[harmonic transition-state theory on r2SCAN+rVV10//rev-vdW-DF2] dissociation of adsorbed N2H4 into 2 adsorbed NH2 on Ru(0001) with 5.9 preadsorbed CH3 per nm², 1.02 nm² cell (remark: the same calculation in rev-vdW-DF2 missed its lab check on clean surfaces' barriers; any barrier to entering the layer is left out): log10(reaction probability per collision from the gas) at 300 °C, site blocking by the layer ignored = 0.0